Computed values

aqueous cleavage of the Sn-O bond of Sn(CH3)2(OH)-OSn(OH)2CH3 (a cluster model of a tin-oxo resist) by acid hydrolysis with H3O⁺, 1 M etchant, +3 explicit H2O, hydrolytic cleavage | LC-ωPBE-D3(BJ)/SMD//B3LYP-D4 (remark: this method missed its lab check; no saddle was found, so a constrained structure stands in for it; includes the metal's uptake of water; the metal may hold too few waters; forms with a further bridge, which can be much lower, were left out) | free energy barrier to Sn–O bond breaking measured from the isolated reactants at 25 °C: 5.3 kJ mol⁻¹
reaction in which H2O2 oxidises the Ge–Ge bond of the germanium model fragment GeH(GeH3)2-GeH3 in an aqueous medium, etchant conc. 1 M, single-step oxidation, 3 added explicit H₂O | ωB97M-V/SMD//B3LYP-D4 (remark: this method missed its lab check) | ΔG‡ relative to separated reactants for 2 Ge-O bonds forming, Ge-Ge bond breaking and O-O bond breaking, 25 °C: 175.2 kJ mol⁻¹
Mo–O bond scission in MoO2(OH)-OMoO2OH, a molecular model of MoO3, via acidic hydrolysis with H3O⁺ in water, 1 additional explicit water molecule(s), etchant 1 mol/L, hydrolysis pathway | ωB97M-V/SMD//B3LYP-D4 (remark: this method missed its lab check; in ωB97M-V/SMD it lies below a neighboring minimum, so is no barrier from that side; includes the metal's uptake of water; the metal may hold too few waters; with so few waters the separated reactants lie too high, so the etchant seems too reactive; forms with a further bridge, which can be much lower, were left out) | free energy of the activated complex relative to the isolated reactants, Mo-O rupture and H transfer, 25 °C: 52.8 kJ mol⁻¹
neutral aqueous hydrolysis of Al(OH)2(H2O)–NHAl(OH)2(H2O) (a cluster mimicking AlN) at the Al–N bond, hydrolysis in pure H₂O, 3 explicit waters in addition to the reactants | LC-ωPBE-D3(BJ)/SMD//B3LYP-D4 (remark: this method missed its lab check; includes the metal's uptake of water; the metal may hold too few waters; forms with a further bridge, which can be much lower, were left out) | free energy barrier to Al–N bond breaking measured from the isolated reactants at 25 °C: 48.2 kJ mol⁻¹
the aqueous cleavage of the Ti-N bond of Ti(OH)3-NHTi(OH)3 (a cluster model of the oxidised surface of a nitride of Ti) by acid hydrolysis with H3O⁺, 3 further explicit waters, etchant at 1 mol/L, hydrolysis | PBE0-D3(BJ)/SMD//B3LYP-D4 (remark: this method missed its lab check; no saddle was found, so a constrained structure stands in for it; includes the metal's uptake of water; the metal may hold too few waters; forms with a further bridge, which can be much lower, were left out) | free energy barrier to Ti–N bond breaking measured from the isolated reactants at 25 °C: -5.4 kJ mol⁻¹
Ti-O cleavage reaction in the wet etch of Ti silicate by aqueous OH⁻ (model cluster Ti(OH)3-OSi(OH)3), 1 M etchant, +3 explicit H2O, hydrolytic cleavage | LC-ωPBE-D3(BJ)/SMD//B3LYP-D4 (remark: this method missed its lab check; the vibrations don't confirm a saddle; includes the metal's uptake of water; the metal may hold too few waters; forms with a further bridge, which can be much lower, were left out) | free energy barrier to Ti–O bond breaking measured from the isolated reactants at 25 °C: -16.3 kJ mol⁻¹
oxidation of the Ge-Ge bond of cluster-model SiGe, GeH(GeH3)(SiH3)-GeH3, by peracetic acid (PAA) in water, etchant conc. 1 M, single-step oxidation, 3 added explicit H₂O | LC-ωPBE-D3(BJ)/SMD//B3LYP-D4 (remark: this method missed its lab check) | Gibbs energy of the transition state relative to the separated reactants (2 Ge-O bonds form, Ge-Ge breaks, O-O breaks and H transfer, 25 °C): 176.5 kJ mol⁻¹
aqueous-phase peroxyacetic acid oxidation of the Si-H bond in a SiH(GeH3)2-H cluster representing SiGe, etchant conc. 1 M, single-step oxidation, 3 added explicit H₂O | LC-ωPBE-D3(BJ)/SMD//B3LYP-D4 (remark: this method missed its lab check) | free-energy barrier relative to infinitely separated reactants, Si-O forms, H-O forms, Si-H breaks, O-O breaks, H transfer, 25 °C: 163.6 kJ mol⁻¹
Si-Si oxidation by ClO⁻(aq) at SiF2-Si (edge of H-passivated Si10 cage, Si(100) cluster model), etchant conc. 1 M, single-step oxidation, 3 added explicit H₂O | ωB97M-V/C-PCM//B3LYP-D4 (remark: this method missed its lab check; in ωB97M-V/SMD it lies below a neighboring minimum, so is no barrier from that side) | Gibbs energy of the transition state relative to the separated reactants (2 Si-O bonds form, Si-Si breaks and O-Cl breaks, 25 °C): 38.3 kJ/mol